Simulation summary

AlClI2(ads) → AlI2(ads) + Cl(ads) over Cl-precovered (6.6 per nm²) Al/Co-terminated CoAl(110), 0.91 nm² cell
functional: RPBE//rev-vdW-DF2
remark: the layer rearranges into a higher form than its reference, and a lower one may exist; the program warned about an electronic state; no saddle was found on the path; the reactant is unbound in this method, so this means little
E_max(proposed path) − E(adsorbed reactant): 0.68 eV

alpha-quartz SiO2 (P3221), Ir on Si's site, charge -2, spin 1/2, about C1 symmetry, nucleus: O with 1 Si at 1.58 Å and 1 Ir at 2.05 Å, part of the defect, 2.05 Å from the atom with the most spin
functional: PBEsol on HSE06 geometries
¹⁷O A_iso: 0.72 MHz
electron–nuclear dipolar coupling constant T for ¹⁷O (A∥ = A_iso + 2T): 0.25 MHz
N↑ − N↓ in the atom's Voronoi cell: -0.004 electrons

Ir (iridium) (Fm-3m, no. 225), hafnium atoms randomly occupying iridium lattice sites, 12.0 per 100 lattice sites
functional: r2SCAN on PBEsol geometries
density of states at the Fermi level: 0.77 states/(eV atom)

manganese at a Σ7 (321)[-111] symmetrical tilt grain boundary in body-centered cubic molybdenum, substituting for Mo, 1.08 solute atoms per nm²
functional: LDA + Landauer transport
remark: the same calculation in r2SCAN missed its lab check on pure metals' clean boundaries; the functionals differ widely on the added resistance; what a magnetic solute adds depends strongly on the functional; the functionals differ on the solute's moment; may not be converged; its magnetic state is unsure
spin-up resistance-area product: 1.46 fΩ m²
specific resistance, ↓ spin channel only: 1.46 fΩ m²

ZnO (zinc monoxide), silver-for-zinc substitution neighboring the oxygen vacancy (AgZn–VO), charge +2, spin 1/2, about Cs symmetry, nucleus: Zn with 4 O at 1.96 to 1.98 Å, 3.52 Å from the atom with the most spin
functional: HSE06
remark: the isotropic part lacks core polarization
smallest-magnitude principal value of the ⁶⁷Zn hyperfine tensor: -3.85 MHz
zinc-67 hyperfine interaction along the principal axis of intermediate coupling strength: -5.98 MHz
⁶⁷Zn A-tensor principal value (largest by magnitude): -7.61 MHz

Si2N2O (Cmc21), Fe on Si's site, net spin 5 μB at charge -1 and 4 μB at charge -2
functional: HISS
remark: such values missed their lab check
lattice relaxation energy in charge state -1, starting from the relaxed structure of charge state -2: 0.85 eV
SHR in charge state -1, from the geometry of charge state -2: 14
effective phonon energy ħΩ in charge state -1, along the -1/-2 configuration coordinate: 50 meV
lattice relaxation energy in charge state -2, starting from the relaxed structure of charge state -1: 0.82 eV
SHR in charge state -2, from the geometry of charge state -1: 14
effective phonon energy ħΩ in charge state -2, along the -1/-2 configuration coordinate: 47 meV

cubic yttrium sesquioxide (Ia-3, no. 206), aluminum-for-yttrium substitution neighboring an aluminum-for-yttrium substitution (AlY–AlY), charge +1, spin 1/2, on the Y site with 6 O at a mean 2.28 Å and the Y site with 6 O at a mean 2.28 Å, about C1 symmetry
functional: DD-PBE0 on HSE06 geometries
remark: a lower, rearranged state exists
sum of Al atomic spin populations: -0.01 electrons
sum of O atomic spin populations: 1.03 electrons
sum of Y atomic spin populations: -0.01 electrons

amorphous In-Zn oxide (In:Zn = 1:3), In atom (bonded to 5 O at 2.06 to 2.25 Å), defect-free, quenched sample 7
functional: HSE06 on r2SCAN geometries
remark: such values missed their lab check, which had only other elements; a learned potential made the glass; the sign means little, as η is near 1
indium-115 quadrupolar coupling C_Q: -111 MHz